According to MACE-MPA-0 (machine-learned potential), Ta2Ir5RuC4 in I4/mmm, No. 139 has a lowest zone-centre optic mode frequency (negative when imaginary) of -249.5 cm^-1.